First-principles data

a-SiO2 slab with 4.1 surface OH per nm², reaction O-[C4H12NSi]* + MoO2Cl2 → O-MoOCl2(O[C4H12NSi])* at a full inhibitor layer of bis(dimethylamino)dimethylsilane (bound by SiMe2(NMe2)2 + H* → SiC4H12N* + C2H7N; 2.1 per nm²), less one molecule per cell,, lateral cell area: 1.45 nm²
functional: HSE06-D3(BJ)//r2SCAN+rVV10
remark: not checked against measurements; from a constrained structure, not a true saddle; one patch of a glass that a learned potential made; the reference layer relaxed to a lower form; the slab has a lower form
transition-state energy (relative to the separated reactants): 0.98 eV
activation barrier (from the adsorbed state): 1.69 eV

gaseous Mg(NH2)(OiPr), name: amido(isopropoxo)magnesium
functional: ωB97X-D3(BJ)
Hirshfeld charge on the Mg atom: 0.74 e
Hirshfeld charge on the amido ligand: -0.35 e
Hirshfeld charge on the isopropoxo ligand: -0.39 e

the reaction (CH3)3CN* → CH3C(CH2)(CH3)N* + H* on Si-terminated Mo5Si3(110)
functional: harmonic transition-state theory on RPBE//rev-vdW-DF2
remark: the barrier may be too low, as DFT didn't follow the whole path
log10 of the forward rate constant in s⁻¹ (200 °C): -5.5
log10 of the forward rate constant in s⁻¹ (300 °C): -2.4
log10 of the forward rate constant in s⁻¹ (400 °C): -0.2
log10 of the backward rate constant in s⁻¹ (300 °C, per site at unit coverages): -1.7

a-InGaZnO4 (cooling rate 270 K/ps), O atom (bonded to 1 In and 3 Zn; 2.70 Å from the defect) at an O vacancy holding one H (charge +1; as H on metal; the missing O was bonded to 2 In, 1 Ga and 1 Zn; nearest metals Ga at 1.8 Å, In at 2.2 Å, In at 2.3 Å, Zn at 2.4 Å and In at 3.6 Å)
functional: HSE06 on r2SCAN geometries
remark: such values missed their lab check; a learned potential made the glass
quadrupole coupling C_Q of ¹⁷O: 3.14 MHz

reaction Ni(Me-amd)2* → Ni(CH3NC(CH3)NCH2)(Me-amd)* + H* on Ni/Si-terminated NiSi(111), Me-amd: N,N'-dimethylacetamidinate
functional: harmonic transition-state theory on rev-vdW-DF2
remark: this method missed its lab check on barriers
log10 of the forward rate constant in s⁻¹ (200 °C): -1.2
log10 of the forward rate constant in s⁻¹ (300 °C): 1.2
log10 of the forward rate constant in s⁻¹ (400 °C): 2.8
log10 of the backward rate constant in s⁻¹ (300 °C, per site at unit coverages): -8.9
log10 of the reaction probability per collision from the gas (300 °C): 0.0

Ru(CH3C(CH2)CHC(CH2)CH2)(EtCp) adsorbed on Ru(10-15)
functional: r2SCAN+rVV10//rev-vdW-DF2
remark: the same calculation in rev-vdW-DF2 missed its lab check
formation energy (against Ru(s), CH4(g) and H2(g)): 10.44 eV

SrTiO3 (perovskite, 8 f.u. cell, 2 La in place of Sr, 2 Sc in place of Ti), one quasi-random cell, stress-free, space group Cc, pseudocubic axes a ≤ b ≤ c, single domain at 0 K and fixed strain
functional: PBEsol
remark: the same calculation in r2SCAN+rVV10 missed its lab check; the cell is polar, so this may be a frozen ferroelectric's response; its symmetry isn't settled; omits the quantum motion that keeps real SrTiO3 non-polar
lowest principal static permittivity: 64.9
middle principal static permittivity: 66.4
highest principal static permittivity: 76.8

O vacancy with added H near the amorphous Al2O3/amorphous In3GaZn2O8 interface, 1.3 Å deep in a-In3GaZn2O8, measured from interface 1
functional: HSE06
remark: one site in one model; the passivant doesn't stay bonded at the defect
net spin moment (charge state +2): 1 μB
length of the H atom's shortest bond, to O (charge state +2): 0.984 Å
intrinsic atomic orbital (IAO) charge of the H atom (charge state +2): 0.37 e
largest Hirshfeld spin of one atom, on Ga (charge state +2): 0.36 μB

tantalum mononitride (TaN) (space group P-6m2, no. 187), neutral V_Ta
functional: PBEsol on r2SCAN geometries
remark: not checked against measurements
formation energy (against bulk Ta): 3.68 eV

Mo(s) formation from MoO2Cl2(g) and 3 HCOOH(g) with 3 CO2(g), 2 HCl(g) and 2 H2O(g) as by-products
functional: ωB97M(2) with measured sublimation enthalpies
remark: the same calculation in ωB97M-V missed its lab check
reaction enthalpy at 298 K: -0.65 eV

substitutional Ni at the Co site 3.8 Å below the Si-terminated CoSi2(111) surface
functional: RPBE on rescaled rev-vdW-DF2 geometries
remark: the same calculation in rev-vdW-DF2 missed its lab check on pure metals; the thin clean slab is slightly more stable with its upper planes slid
substitution energy (Ni taken from ferromagnetic solid Ni, Co returned to ferromagnetic solid Co): 0.02 eV

NaAlSi (space group P4/nmm, no. 129), r2SCAN-optimized geometry
functional: LAK
ballistic conductance per area (across the (001) plane): 0.0141 ×10¹⁵ S/m²
ballistic conductance per area (across the (100) plane): 0.0769 ×10¹⁵ S/m²
ballistic conductance per area (across the (110) plane): 0.0865 ×10¹⁵ S/m²
ballistic conductance per area (across the (101) plane): 0.0687 ×10¹⁵ S/m²
ballistic conductance per area (across the (111) plane): 0.0806 ×10¹⁵ S/m²